With r²SCAN, we obtain for HfSiC2 (R3m) a density of 7.321 g cm⁻³, an avg. NN distance r_NN of 1.981 Å, a lattice parameter along the a axis of 3.301 Å, a unit-cell parameter c of 66.51 Å and an avg. NN distance at the Hf site (4 neighbors) of 2.120 Å.
Calculations on Au5Ga3 (P4/mmm) (on the lattice of Au5Al3) with r²SCAN+SOC yield a theoretical bandgap of 0.00 eV.
Calculations on KIn₂TiCl₆ (R3) with GAM yield a total magnetic moment per atom of 0.10 μB per atom.
With PBEsol, we obtain for Mn4FePtNi4 (P4/m) (remark: without LO-TO splitting) a top zone-centre optical mode of 288 1/cm.
Calculations on Ca₃Mn₂FeO₉ (P3m1) with PBEsol yield a D(E) averaged from about 0.4 eV below to about 0.4 eV above E_F of 0.282 states/eV per atom, a near-E_F spin polarization of 12.69 % and a maximum atom-resolved spin moment of 2.822 μ_B.
Calculations on LaPt (P6₃/mmc) with WC yield an elastic-constant Debye temperature T_D of 171.8 K.
With r²SCAN, we obtain for W4Ru2CoCu (Amm2) (+2% uniaxial strain along [001], other dimensions held) an avg. NN distance r_NN of 2.683 Å, a minimum distance from Ru to its nearest neighbors of 2.698 Å and a longest Ru–neighbour distance in the first coordination sphere of 2.775 Å.
With PBEsol, we obtain for Ag₂CuSn (P3m1) a D(E) averaged from about 0.2 eV below to about 0.2 eV above E_F of 0.345 states/eV per atom.